DFT results

formula; symmetry; case; functional; remark; result
As2 Ca1 Mn2; P-3m1; (20-21) facet; DFT (r2SCAN); -; surface formation energy 0.89 J/m2
Co1 Ru3; P-6m2; -; phonons alone in PBEsol, with the spins held in order, at 300 K; -; "electronic mean free path ℓ (300 K, phonon scattering only) 6.4 nm; resistivity due to electron-phonon scattering at room temperature 9.82 μΩ cm"
Ba2Cu2O3; C2/m; -; Meep, on r2SCAN with the gap of HSE06; -; efficiency of one zone of a flat lens at a wavelength of 532 nm 28.9 %
Pb3SnTe4; Pm-3m; -; r2SCAN with spin-orbit coupling; -; signed inversion gap at the r2SCAN level (positive if normal, negative if inverted) -0.51 eV
Ir2 Mn1; I4/mmm; (101) facet; r2SCAN+rVV10; -; surface formation energy 3.07 J/m2
Mg2 O3 Sr1; Cmc21; -; r2SCAN0; -; magnetization M 0.00 μB per atom
YNi5; P6/mmm; (11-21) surface; DFT (r2SCAN); -; E_vac − E_F 4.15 eV
Ge8 S1 Se7; P-1; -; r2SCAN+rVV10; without LO-TO splitting; highest Γ-point phonon frequency 286 1/cm
LiZr2Sb3; P-4m2; -; Meep, on r2SCAN+rVV10; -; "extinction ratio of the wire-grid polariser at a wavelength of 193 nm 18.0 dB; wire-grid polarizer transmittance at 193 nm 31 %"
Ag1 Ga1 Se1 Te1; I212121; -; MPB, on r2SCAN+rVV10 with the gap of HSE06; -; min. pitch of two adjacent waveguides operating at 1550 nm 1269 nm
Cu3 Ge4 K2 O14 Si1; P-1; -; r2SCAN+U; -; "shear elastic modulus 35 GPa; E 89 GPa"
Cu2InAlS4; I-4; -; DD-r2SCANH with spin-orbit coupling; -; calculated band gap 2.25 eV
Ir2 Mg1; P63/mmc; -; Eliashberg theory (on r2SCAN's linear response, with PBEsol's spin-orbit correction); -; "γ (r2SCAN, with SOC correction if any) 8.11 mJ/(mol K²); T_c (anisotropic Eliashberg, r2SCAN, any SOC correction included) 2.8 K; electron-phonon coupling strength 0.61; T_c (isotropic Migdal–Eliashberg) 2.2 K; relative spread of the superconducting gap over the Fermi surface (r2SCAN, with any SOC correction) 36 %; defect-free London length λ_L calculated with r2SCAN, including the spin-orbit correction if any 68 nm"
Co2Si3; P-4c2; -; DFT (r2SCAN); -; magnetization M 0.20 μB per atom
Cu2 K1 P2 Y1; P-3m1; -; r2SCAN+rVV10; -; "ρ 4.44 g/cm³; ΔE vs. competing phases -23 meV atom⁻¹; E_coh per atom 4.30 eV per atom; Fermi-level density of states 0.17 per eV per atom"
Be1 Cd3 Se4; I-42m; -; DFT (r2SCAN); -; bulk modulus 57 GPa